Calculated properties

[DFT-r2SCAN] amorphous InGaZnO4 with a low mass density of 4.75 g cm⁻³, O atom (bonded to 1 In, 2 Ga and 1 Zn; 2.89 Å from the defect) at interstitial H (charge -1; as a hydroxyl; nearest metals Ga at 2.3 Å, Zn at 2.4 Å, In at 2.6 Å, Zn at 2.9 Å and In at 3.0 Å) (remark: not checked against measurements; a learned potential made the glass; metals trap two of the electrons, and in HSE06 such forms are almost never as stable as charge +1; without the cell's charged background, about 0.2 eV higher per unit of positive charge; with the core hole its sign may differ): initial-state O 1s binding-energy shift (relative to its element's mean in the defect-free film) = 0.60 eV, initial-state O 1s binding-energy shift (relative to the same atom without the defect) = -0.05 eV
[HSE06 on r²SCAN+rVV10 geometries] Hf0.5Zr0.5O2 with the monoclinic P21/c structure, Ba acceptors on 3.12% of the cation sublattice, O-site vacancies (1.56%) providing charge compensation, clamped to the polar phase's (001) plane at -2% biaxial strain, in its own lowest orientation, one quasi-random Zr16Hf15BaO63 cell (remark: not checked against measurements): calculated band gap (counting any defect levels) = 5.37 eV